First-principles data

compound	symmetry	system	method	remark	result	observed
TaO	I-4m2	lattice parameters set to VO values	DFT (r2SCAN)	doubtful	DOS within ~0.4 eV of EF 0.789 states/eV per atom	-
Ti3Nb2C4	C2/m	(010) biaxial strain, ε∥ = -3.6%, ε⊥ = 0	DFT (PBEsol)	-	DOS within ~0.2 eV of EF 0.345 states/eV per atom; ΔE vs. the undeformed cell 62.47 meV per atom; mean in-plane stress σ∥ (positive = tensile) -25.48 GPa	-
MnFe2Si	Fm-3m	(001) in-plane biaxial strain of +3%	hybrid DFT (HSE06)	-	net spin moment 1.95 μ_B/atom	unstrained MnFe2Si (L2_1, Fm-3m): saturation moment per atom = 0.583 μB
Mg2Pb3Se3S2	Imm2	uniaxially strained by +0.75% along [100]	SevenNet-0 (machine-learned potential)	-	atomic volume 25.4 Å3/atom	-
CdFe2O4	Imma	-	DFT (r2SCAN)	-	direction-averaged hole mass mh (harmonic mean) 1.293 m_e; isotropic shear modulus μ (Hill approximation) 61.43 GPa; modulus of elasticity (Hill average) 164.9 GPa; largest on-site spin moment 3.934 Bohr magnetons; Hill-averaged Poisson ratio 0.342	-
Mg2Cd3ZnO6	P2/m	-	SevenNet-l3i5 (machine-learned potential)	-	isotropic shear modulus μ (Hill approximation) 42.54 GPa; modulus of elasticity (Hill average) 113.3 GPa; Hill-averaged Poisson ratio 0.332; longitudinal wave velocity of the polycrystalline aggregate 5.256 km/s; S-wave velocity of the polycrystalline material 2.635 km/s; Debye temperature derived from elastic moduli 380.6 K	-
SrCuIn3	I4mm	-	DFT (PBEsol)	-	atomic volume 24.2 Å3/atom	-
Y3Sc3RhPbSi	P-6	-3.6% biaxial strain in the (0001) plane	PET-MAD-S 1.6 (machine-learned potential)	-	ΔE vs. the undeformed cell 19.33 meV per atom; mean in-plane stress σ∥ (positive = tensile) -3.718 GPa	-
TiSn3S8	R-3m	(11-20) biaxial strain, ε∥ = +2%, ε⊥ = 0	MACE-MPA-0 (machine-learned potential)	-	ΔE vs. the undeformed cell 5.905 meV per atom; mean in-plane stress σ∥ (positive = tensile) 1.893 GPa	-
Ta2Co3NiSi4	P-4m2	lattice parameters set to Hf2Co3NiSi4 values	DFT (LDA)	-	net spin moment 0.06 μ_B/atom	-
BaAgN	C2/c	-	PET-OMat-S (machine-learned potential)	-	isotropic shear modulus μ (Hill approximation) 18.58 GPa; modulus of elasticity (Hill average) 49.21 GPa; Hill-averaged Poisson ratio 0.324; longitudinal wave velocity of the polycrystalline aggregate 3.424 km/s; S-wave velocity of the polycrystalline material 1.748 km/s; Debye temperature derived from elastic moduli 203.3 K	-
La6In2SnGe	F222	-	hybrid DFT (HSE06)	-	atomic volume 31.4 Å3/atom	-
Ge3AsO4F3	R3	at 2 GPa	DFT (r2SCAN)	-	calculated band-gap energy 4.21 eV	-
Sc2Ag2Cu2MgIn	P-4m2	lattice parameters set to Sc2Ag2Cu2InGa values	DFT (r2SCAN)	-	DOS within ~0.2 eV of EF 0.492 states/eV per atom; isotropic shear modulus μ (Hill approximation) 42.38 GPa; modulus of elasticity (Hill average) 112.8 GPa; elastic stiffness constant C11 184.8 GPa; elastic stiffness constant C12 50.78 GPa; elastic stiffness constant C13 96.63 GPa	-
cubic BaTiO3	Pm-3m	-	DFT (r2SCAN)	-	optical transition energy (median) 6.281 eV	-
KB3S5	P1	-	BLYP+D3(BJ)	doubtful	direction-averaged hole mass mh (harmonic mean) 4.544 m_e	-